{"compound": "SrB2S4", "space_group": "P2_1/c", "system": "interstitial S", "method": "r2SCAN with HSE06 band edges", "remark": "further charges may be stable", "zero-phonon line for hole capture in charge state -2 [eV]": 2.70, "Franck-Condon shift dFC for capture of a hole by a center of charge -2 [eV]": 1.16, "photoluminescence peak energy for radiative recombination of a valence-band hole with the defect in charge state -2 [eV]": 1.54, "FWHM at room temperature of the luminescence from hole capture by a centre of charge -2 [eV]": 0.59}
{"compound": "AlTi7N8", "space_group": "Fm-3m", "system": "dilute S impurity", "method": "DFT (r2SCAN)", "remark": "it replaces N", "dissolution enthalpy under solute-saturated conditions [eV]": 2.62, "volume change of the host lattice [Å³ per solute atom]": 11.2}
{"compound": "RbBaPS4", "space_group": "Pnma", "system": "(011) surface, ending in Rb over S", "method": "r2SCAN+rVV10", "computed energy gap at the surface [eV]": 2.52}
{"compound": "Fe5Al8", "space_group": "I-43m", "system": "(110) surface, terminated by Al over Fe3Al2", "method": "DFT (r2SCAN)", "work function φ [eV]": 4.37}
{"compound": "La2Zr2O7 (lanthanum zirconate)", "space_group": "Cmc2_1", "system": "(010) surface, terminated by LaO over O", "method": "DFT (r2SCAN)", "displacement of surface oxygen atoms away from the middle of the slab [Å]": -0.07, "displacement of surface lanthanum atoms away from the middle of the slab [Å]": -0.77}
{"compound": "RbNaO", "space_group": "P4/nmm", "system": "(101) surface, terminated by Rb over Na, from the bulk band edges", "method": "DFT (r2SCAN)", "EA [eV]": -0.89}
{"compound": "BaIrSi", "space_group": "P4/nmm", "method": "r2SCAN+rVV10", "computed energy band gap of an isolated layer [eV]": 0.00}
{"compound": "PtSnTe", "space_group": "Pca2_1", "system": "Sn vacancy, at the allowed chemical potentials that minimize its formation energy", "method": "r2SCAN with HSE06 band edges", "formation energy (EF = Eg/2) [eV]": 2.81}
{"compound": "rhombohedral Bi", "space_group": "R-3m", "system": "dilute Mn solute", "method": "r2SCAN+rVV10", "remark": "it replaces Bi", "E_sol relative to the pure solute element [eV]": 1.10, "dissolution enthalpy under solute-saturated conditions [eV]": 1.20, "volume change of the host lattice [Å³ per solute atom]": -20.8, "solute magnetic moment [μ_B]": 4.4}
{"compound": "ekanite (Ca2ThSi8O20)", "system": "Li at the Ca position", "method": "DD-RSH-CAM", "remark": "further charges may be stable", "(0/-1) defect level above the top of the valence band [eV]": 3.19, "(0/-1) defect level below the bottom of the conduction band [eV]": 6.17}
{"compound": "CuNiSbS3", "space_group": "P212121", "system": "Ni on Cu's site, in the growth that favours it most", "method": "r2SCAN with HSE06 band edges", "formation energy (EF = Eg/2) [eV]": 0.33}
{"compound": "ordered Sn0.5Ge0.5Te", "space_group": "R3m", "system": "interstitial Ge, at the allowed chemical potentials that minimize its formation energy", "method": "r2SCAN+rVV10 with HSE06 band edges", "remark": "further charges may be stable", "formation energy E_f of the defect with charge +2 for a Fermi level at the top of the valence band [eV]": 1.60, "formation energy E_f of the defect with charge +1 for a Fermi level at the top of the valence band [eV]": 1.51, "formation energy E_f of the defect with charge 0 for a Fermi level at the top of the valence band [eV]": 0.83}